Task: estimate the DFT (r2SCAN) result for the Ta8Nb3 (001) surface (C2/m) (10.9 Å thick layer).
Answer: average nearest-neighbor distance 2.696 Å, vertical distance between the film's topmost and bottommost nuclei 9.789 Å and minimum interatomic distance 2.518 Å

Q: What does DFT-PBEsol give for substitutional Ti on the Zr site (Ti_{Zr}) (next to 6 Al, 7 Au and 1 Ni) in Zr2NiAu3Al2 (P3m1) (25% Ti substitution)?
A: The density of states N(E) averaged over approximately EF ± 0.4 eV is 0.518 states/eV per atom.

Q: What does DFT (LDA) give for In3Ga2P5 (Imm2)?
A: The conduction-band effective mass is 0.06 m0.

Q: What does DFT-PBEsol give for Ba2HgAsSb (P21/m)?
A: The modulus of rigidity (Hill average) is 13.57 GPa, the VRH Young's modulus is 34.95 GPa, the Poisson's ratio (Voigt–Reuss–Hill average) is 0.288, the longitudinal acoustic velocity (polycrystalline average) is 2.683 km/s, the transverse acoustic velocity vT in polycrystalline form is 1.465 km/s and the elastic-constant Debye temperature TD is 148.3 K.

Q: What does hybrid DFT (HSE06) give for neutral antisite Zn on the Cd sublattice (Zn_{Cd}) (site 2 of 4) in Cd4HgZnTe6 (Cm) (calculated in a cell of 36 atoms)?
A: The average outward movement of the atoms coordinating the defect site is -0.135 Å and the max. displacement of host atoms is 0.139 Å.

Q: What does r2SCAN+D3(BJ) give for the RhPdAs (10-10) surface (P-62m) (16.7 Å thick layer)?
A: The work function Φ is 4.66 eV.

Q: What does DFT-PBEsol give for a film with its surfaces parallel to the (100) planes of TiTaSi (approximately 11 Å thick, indexed in the ordered unit cell, with Nb on the outermost Ti sites)?
A: The work function Φ is 4.34 eV.

Task: estimate the r2SCAN+SOC result for the Ba8La (100) surface (I4/mmm) (19.0 Å thick layer).
Answer: theoretical band gap 0.00 eV